Hf2Ta3V2C7 (space group R3m), -1.2% biaxial strain in the (0001) plane by PBEsol -> strain perpendicular to the (0001) plane 0.892 %